Compound  Symmetry  Functional  Remark  Energy relative to the composition-weighted average of InTe and InN in their Fm-3m forms [meV atom⁻¹]
In4Te3N  Pm-3m, #221  DFT (r2SCAN)  doubtful: the cell and its end members may not have kept one structure  522.5